Crystal	Symmetry	Case	Method	Remark	²⁹Si isotropic hyperfine coupling constant [MHz]	b(²⁹Si) (A∥ = a + 2b) [MHz]
diamond cubic Si	Fd$\bar{3}$m	C$_{\mathrm{i}}$ center, charge +1, spin 1/2, about C2v symmetry, nucleus: Si with 4 Si at 2.34 to 2.36 Å, 5.32 Å from the atom with the most spin, mean of 4 alike	r2SCAN on HSE06 geometries	the isotropic part lacks core polarization	-8.58	-1.43